Simulation summary

pristine (001) facet of anatase TiO2, etch step *TiF + HF(g) → *TiF-F + H (on 1 OH) (HF splitting its H-F bond; once the site has reacted with 1 HF), 1.28 nm² supercell by transition-state theory on rev-vdW-DF2//r2SCAN+rVV10 (remark: not checked against measurements; a barrierless path may exist; a lower path may exist) => log10 of the rate per vacant site in s⁻¹ for barrier crossing from the gas phase, 1 Torr and 25 °C -2.4, log10 of the rate per vacant site in s⁻¹ for barrier crossing from the gas phase, 1 Torr and 250 °C 0.0, log10 of the rate per vacant site in s⁻¹ for barrier crossing from the gas phase, 1 Torr and 600 °C 1.3, log10 of the rate coefficient in s⁻¹ for crossing the activation barrier from the adsorbed state, 25 °C -1.4, log10 of the rate coefficient in s⁻¹ for crossing the activation barrier from the adsorbed state, 250 °C 5.0, log10 of the rate coefficient in s⁻¹ for crossing the activation barrier from the adsorbed state, 600 °C 8.4